When zinc-blende CdS (F-43m) (+2.25% shear strain between [110] and [001]) is calculated with LDA (VWN), the theoretical VBM–CBM gap is 0.76 eV. Experiment gives unstrained CdS (sphalerite, F-43m) a band gap of 2.42 eV (298 K). When NaLiMgZrSe4 (P2/m) is calculated with r2SCAN, the theoretical E_g^dir is 0.893 eV. When CuHg2GaS4 (I-42m) is calculated with HSE06, the theoretical E_g^dir is 1.143 eV. We ran LDA (VWN) on Pt4Au3Sn (I4/mmm) and found that its N(E) within ~0.2 eV of E_F is 0.383 states/eV per atom. We ran HSE06 on Ni2InSn (Ama2) (at a pressure of 4 GPa) and found that its N(E) within ~0.2 eV of E_F is 0.308 states/eV per atom. We ran PBEsol on InYAl2N4 (P3m1) (+1.5% biaxial strain in the (0001) plane) and found that its out-of-plane strain normal to (0001) is -1.323 %. We ran N12-SX on Na2YSbTe4 (P2/m) and found that its theoretical VBM–CBM gap is 1.45 eV. When MoCuAl2 (P4/mmm) (biaxially strained by +1.2% in the (100) plane) is calculated with PBEsol, the N(E) within ~0.2 eV of E_F is 0.670 states/eV per atom, the average band velocity magnitude at E_F is 3.193 10⁵ m/s, the E_strain is 2.244 meV atom⁻¹ and the half-trace of the in-plane stress tensor (compression negative) is 2.074 GPa.